When HfAgCu (space group I4mm) is calculated with HSE06, the shear modulus (Hill average) is 35.35 GPa, the Young's modulus (Hill average) is 97.11 GPa, the elastic constant C11 is 144.1 GPa, the elastic constant C12 is 137.0 GPa, the elastic constant C13 is 98.92 GPa and the elastic constant C33 is 195.7 GPa.